| formula | space group | system | theory | E$_{vac}$ − E$_{F}$ [eV] |
|---|---|---|---|---|
| hexagonal LaCo$_{4}$B | P6/mmm, No. 191 | (10$\bar{1}$1) facet | r²SCAN | 3.29 |
| rhombohedral Ta$_{2}$V$_{3}$Mn | R$\bar{3}$m, No. 166 | (12$\bar{3}$2) facet, spin-unpolarized | PBEsol | 4.00 |
| Th5As4Se | Immm | (011) surface | r2SCAN+rVV10 | 3.30 |
| orthorhombic HfCrSi | Pnma, No. 62 | (110) facet | r²SCAN | 4.03 |
| hexagonal Sc$_{2}$GeN | P6$_{3}$/mmc, No. 194 | (21$\bar{3}$0) facet | r2SCAN+rVV10 | 2.98 |
| monoclinic Sc$_{2}$Hf$_{3}$N$_{4}$ | C2/m, No. 12 | (010) facet | r²SCAN | 2.62 |
| tetragonal Zr$_{3}$Ga$_{2}$ | P4/mbm, No. 127 | (211) facet | r²SCAN | 3.91 |
| trigonal Ti$_{2}$Nb$_{3}$Mo$_{4}$ | P$\bar{3}$m1, No. 164 | (01$\bar{1}$1) facet | r²SCAN | 3.48 |
| A15 Mo$_{3}$Pt | - | (321) facet | r²SCAN | 4.27 |
| tetragonal Zr$_{6}$ZnGa | P4/mmm, No. 123 | (112) facet | r²SCAN | 4.03 |
| CoGe2 | Cmce | (111) surface, no spin | PBEsol | 4.57 |
| B2 YIn | - | (110) facet | r²SCAN | 3.67 |
| V4MoMn | P4/mmm | (110) surface | r²SCAN | 4.61 |
| La2Cu2Ga | Immm | (112) surface | r²SCAN | 3.16 |
| orthorhombic Zr$_{3}$ZnGa$_{3}$ | Cmcm, No. 63 | (130) facet | r²SCAN | 4.16 |
| hexagonal Sm$_{2}$RhGe$_{3}$ | P6/mmm, No. 191 | (20$\bar{2}$1) facet | r²SCAN | 3.77 |
| rhombohedral ZrTa$_{2}$C$_{2}$ | R$\bar{3}$m, No. 166 | (01$\bar{1}$5) facet | r²SCAN | 4.08 |
| LuNi2Ge2 | I4/mmm | (105) surface, no spin | r²SCAN | 4.21 |
| Mg3Au6In | P21/m | (10-1) surface | r²SCAN | 4.50 |
| BaNiZn2 | Cmcm | (041) surface, no spin | r²SCAN | 2.96 |
| rhombohedral Ba$_{12}$MgAu$_{7}$ | R$\bar{3}$, No. 148 | (11$\bar{2}$0) facet | r²SCAN | 2.18 |
| orthorhombic ScGa | Cmcm, No. 63 | (010) facet | r2SCAN+rVV10 | 3.33 |
| orthorhombic Er$_{2}$Os$_{2}$Al | Immm, No. 71 | (001) facet | r²SCAN | 2.39 |
| cubic Ti$_{2}$NbZn | Fm$\bar{3}$m, No. 225 | (111) facet | r²SCAN | 3.87 |
| orthorhombic Hf$_{3}$SnN | Cmcm, No. 63 | (010) facet | r²SCAN | 4.47 |
| orthorhombic Sc$_{2}$TiN$_{3}$ | Immm, No. 71 | (001) facet | r²SCAN | 2.37 |
| cubic TaZn$_{3}$ | Pm$\bar{3}$m, No. 221 | (110) facet | r²SCAN | 4.20 |
| tetragonal FeCo$_{5}$Ga$_{2}$ | I4/mmm, No. 139 | (101) facet | r²SCAN | 4.27 |
| ScRh2Si | Cmcm | (131) surface | r²SCAN | 4.17 |
| orthorhombic TaBe | Cmcm, No. 63 | (111) facet | PBEsol | 4.80 |
| HfTi3 | P63/mmc | (20-21) surface | r²SCAN | 3.94 |
| Hf4BN2 | R-3m | (10-14) surface | r²SCAN | 3.71 |